At the DFT-PBE level, Sb4S3Te3 in C2/m shows an electron effective mass m* of 0.16 m0. According to DFT-PBE, Sc2BiFeO6 in R3 has a maximum local spin moment of 3.943 μB. At the HSE06@PBE level, the (100) facet of Zn4Se2TeS in I-42m (5.7 Å thick) shows a calculated energy gap of 3.07 eV. At the DFT-r2SCAN level, Cu_Ni in NiSi in Pmmn (1 out of 16) shows a near-Fermi-level density of states (DOS, window half-width ≈ 0.4 eV) of 0.291 states/eV per atom. At the DFT-PBE level, S_N (5-fold site) in Mg3VN3 in Cmcm (1 out of 12) (remark: doubtful: it includes the strain energy of another functional's geometry) shows a substitution energy of 0.99 eV. According to rev-vdW-DF2, a two-dimensional (2D) nanosheet of ZnSiTe3 in R3m (3 layers thick) (remark: doubtful) has a workfunction of 5.02 eV. According to rev-vdW-DF2, HfZr3N4 in Pm-3m has a near-Fermi-level density of states (DOS, window half-width ≈ 0.4 eV) of 0.320 states/eV per atom. According to DFT-PBEsol, a (110) film of CuInAl (about 9 Å thick) has a workfunction of 4.49 eV. At the DFT (LDA) level, the (010) facet of SnHfS3 in Pnma (7.4 Å thick) shows an average distance from each atom to its closest neighbor of 2.404 angstrom, a film thickness measured between the outermost atomic centers of 6.820 angstrom and a shortest interatomic distance of 2.341 angstrom. According to SevenNet-l3i5 (machine-learned potential), neutral O_i in Pb3STe2 in I4/mmm (30-atom cell, chemical potentials of the pure elements) has a ΔEf of -0.38 eV. At the PET-OMAD-S (machine-learned potential) level, neutral V_Ge (site 12 of 13) in Ge13Si3 in Cm (32-site supercell, μ_Ge at the Ge-rich limit) shows a ΔEf of 2.22 eV. According to DFT-PBE, neutral V_P in Na4AuCuP2 in C2/m (calculated in a cell of 32 atoms) (remark: doubtful) has a net spin magnetization integrated over the cell of 0.486 μB and a maximum local spin moment of 0.011 μB.